With r²SCAN+rVV10, we obtain for the etch step (*Ge)(*Si)(*SiH)GeH + HF(g) → (*Si)(*SiH)GeHF + *GeH (HF breaking the Ge-Ge back bond) on H/Si₀.₅Ge₀.₅(100)-(2×1) at a coverage of one H on each dimer atom (initial Ge coordination: H 1.54, Si 2.40, Si 2.46, Ge 2.44 Å, 2.44 Å bond broken, cell area 1.22 nm²) (remark: one random arrangement of the alloy) a Ge-F distance at the transition state (a bond that the reaction forms) of 2.05 Å, a Ge-H distance at the transition state (a bond that the reaction forms) of 1.85 Å, a scissile F–H bond length in the transition structure of 1.11 Å, a TS bond distance of the Ge–Ge bond cleaved in the reaction of 3.13 Å and a lower bound on the imaginary frequency of the transition state of 491 cm^-1.